DFT results

Crystal	Space group	System	Theory	Remark	Result	expt.
AuCo4Ru4	I4/mmm, no. 139	-	MACE-MPA-0 (machine-learned potential)	-	formation energy 0.23 eV/atom	-
FeZn4Zr5	P4/mmm, no. 123	-	PET-OMat-S (machine-learned potential)	-	formation energy -0.26 eV/atom	-
Fe4CoPt3	I4/mmm	(100) surface, 9.4 Å film	HSE06	-	calculated band-gap energy 0.00 eV	-
NiPd2(0 0 1) surface	I4/mmm, no. 139	10.9 Å film	HSE06	doubtful: it includes the strain energy of another functional's geometry	surface formation energy 1.17 J m-2	-
AsIrOY	P4/nmm, no. 129	-	LDA	-	near-Fermi-level density of states (DOS, window half-width ≈ 0.4 eV) 0.326 states/eV per atom	-
C2OZr6(0 1 0) surface	Pnnm, no. 58	11.3 Å film	PBEsol	-	surface formation energy 2.35 J m-2	-
UAgCu4	F-43m	In substituting for Ag, 25% In	LDA	not the ground state	near-Fermi-level density of states (DOS, window half-width ≈ 0.4 eV) 1.468 states/eV per atom; spin polarization near EF 77.42 %; total spin moment per cell 6.283 Bohr magnetons; largest on-site spin moment 1.527 Bohr magnetons	-
Al2NP(1 1 0) surface	Pmc21, no. 26	6.0 Å film	LDA	doubtful: it includes the strain energy of another functional's geometry	surface formation energy 1.04 J m-2	-
Ba4Sr3Ca2	C2/m	(010) surface, 6.7 Å film	r2SCAN+SOC	-	near-Fermi-level density of states (DOS, window half-width ≈ 0.2 eV) 1.394 states/eV per atom	-
AlSiSrZn2(1 0 0) surface	I4mm, no. 107	6.4 Å film	HSE12s	doubtful: it includes the strain energy of another functional's geometry	surface formation energy 0.98 J m-2	-
RhRu4(10-11) surface	P-3m1, no. 164	9.3 Å film	HSE06	-	near-Fermi-level density of states (DOS, window half-width ≈ 0.2 eV) 0.854 states/eV per atom	-
PSiTa(1 0 0) surface	P4/nmm, no. 129	10.2 Å film	r2SCAN+SOC	-	calculated band-gap energy 0.00 eV	-
BiScZr(1 0 0) surface	P4/nmm, no. 129	10.6 Å film	LDA	doubtful: it includes the strain energy of another functional's geometry	surface formation energy 1.47 J m-2	-
P2SnZn	Fdd2, no. 43	-	HSE06	-	a 8.014 angstrom; b-axis lattice constant 8.016 angstrom; lattice constant c 11.34 angstrom; density ρ 4.487 g/cm^3; average nearest-neighbour interatomic distance 2.427 angstrom; avg. distance from Sn to its 4 NNs 2.513 angstrom	P2SnZn (chalcopyrite, I-42d): density 4.53 g/cm³ (from lattice constants)
AlCo2Ge	Fm-3m, no. 225	neutral aluminum-on-germanium antisite defect (Al(Ge)), 32-atom cell, from the pure elements	PBEsol	-	defect formation energy -1.04 eV	-
Pt13Ni3	Amm2	neutral Pt vacancy (site 6 of 7), 32-atom cell, Ni-rich	LDA	doubtful: it includes the strain energy of another functional's geometry	defect formation energy 1.93 eV	-
AgAu5	P4/mmm, no. 123	platinum incorporated on the silver sublattice (Pt(Ag)), 1 in 4	HISS	-	near-Fermi-level density of states (DOS, window half-width ≈ 0.4 eV) 0.220 states/eV per atom	-
AgCaH6Rh	F-43m, no. 216	-	r²SCAN	-	a 7.012 angstrom	-
MgPb6S7(1 0 0) surface	C2/m, no. 12	12.9 Å film	MS0	-	valence band maximum below the vacuum level 4.63 eV	-
HfMo2N2Ti	Imma, no. 74	-	PBEsol	-	incompressibility 268 GPa	-
Al3Co2Fe(1 1 0) surface	P4/mmm, no. 123	4.0 Å film	PBEsol	-	magnetic moment per atom 0.44 μ_B/atom	-
Cu2GaY2(1 0 0) surface	Immm, no. 71	8.2 Å film	r2SCAN+SOC	-	workfunction 3.58 eV	-
MoNbP3Ta	Cm, no. 8	neutral molybdenum vacancy (V(Mo)), 36-atom cell, from the pure elements	r²SCAN	-	defect formation energy 3.12 eV	-
Ir2Ti3W	-	(110)-oriented film, about 9 Å thick ({110} on the underlying cubic axes)	r²SCAN	-	near-Fermi-level density of states (DOS, window half-width ≈ 0.2 eV) 0.792 states/eV per atom	-